Al2PtCo3 (Cm, #8); PET-OMat-S (machine-learned potential); volume: 12.6 Å³/atom
ordered Rb0.5Na0.5PbP (P3m1, #156); PBEsol; volume: 29.5 Å³/atom
Al4Ni2AgPt (Amm2, #38); PBEsol; volume: 13.4 Å³/atom
Al5Au3 (Pmmm, #47); r2SCAN; volume: 16.2 Å³/atom